{"formula": "Si DB with Si_2O backbonding near the HfSiO4/Si(001) interface", "case": "0.6 Å into the Si from interface 2, the lower (001) face of Si against HfSiO4, total charge 0, reaction: Si• + HCl → Si-Cl + H", "xc": "LC-ωPBE", "remark": "one path at one site in one model; the released atom ends up bonded, not free; an end point may not be fully relaxed; the path dips below its end; not checked against measurements", "final-state energy relative to the isolated neutral dangling bond and gas-phase HCl [eV]": 0.64}
{"formula": "O3≡Si• dangling bond near the SiO2/Si(110) interface", "case": "4.3 Å into the amorphous SiO2 from interface 2, total charge 0, reaction: Si• + HCl → Si-Cl + H", "xc": "HISS", "remark": "one path at one site in one model; the path dips below its end; not checked against measurements", "final-state energy relative to the isolated neutral dangling bond and gas-phase HCl [eV]": -0.14}
{"formula": "near-interface Si dangling bond (two O and one Ge back-bonds) at SiO2/Ge(001)", "case": "1.1 Å into the amorphous SiO2 from interface 2, total charge 0, reaction: Si• + HCl → Si-Cl + H", "xc": "LC-ωPBE", "remark": "one path at one site in one model; the products have a lower arrangement; not checked against measurements", "final-state energy relative to the isolated neutral dangling bond and gas-phase HCl [eV]": 0.56}